Calculated properties

With LAK on r2SCAN geometries, we obtain for a Ga atom (bonded to 4 O; 3.95 Å from the defect) at an O vacancy (charge +2; the missing O was bonded to 2 In and 1 Ga; nearest metals In at 2.2 Å, Ga at 2.3 Å, In at 2.4 Å, In at 3.3 Å and Ga at 3.6 Å) in amorphous InGaZnO4 of low density (5.53 g/cm³) (remark: such values missed their lab check; a learned potential made the glass; the sign means little, as η is near 1) a ⁷¹Ga C_Q of -10.2 MHz.